According to r2SCAN, CrBrI2 (space group Amm2) (remark: not the ground state; doubtful) has a me* of 0.75 m_e. According to HSE06, Sr6IrO (space group P-31m) has a density of states within about 0.2 eV of the Fermi energy of 0.578 states/eV per atom, a G_Hill of 6.72 GPa, an E_Hill of 17.81 GPa, a second-order elastic constant C11 of 28.56 GPa, a second-order elastic constant C12 of 9.20 GPa and a second-order elastic constant C13 of 5.62 GPa.